formula, method, remark, result
the Σ41 (443)[1-10] symmetric tilt grain boundary in fcc Ir, DFT-r2SCAN, a lower structure may exist, distance from the centre of the largest interstitial void to the nearest atomic nucleus 2.08 Å
the (30-32)[1-210] symmetric tilt grain boundary in hcp Ti, DFT-r2SCAN, r2SCAN puts another bulk phase lower; may depend on the cell's size, distance from the centre of the largest interstitial void to the nearest atomic nucleus 2.07 Å
Rh (FCC) Sigma 11 (77-1)/(-5-57)[1-10] asymmetric tilt GB, DFT-r2SCAN, -, distance from the centre of the largest interstitial void to the nearest atomic nucleus 2.11 Å
non-symmetric 90° grain boundary on (1 0 0)_1/(0 1 0)_2 in NiSi of the MnP type, DFT-r2SCAN, -, "largest interstitial site radius, center to nearest nucleus 2.12 Å"